First-principles data

Formula & Symmetry & Theory & Mean Ba Bader volume [Å3] & Mean Re Bader volume [Å3] & Mean H Bader volume [Å3] \\
\hline
orthorhombic Ba$_2$ReH$_7$ & #42 & DFT (r2SCAN) & 27.7 & 17.7 & 9.9 \\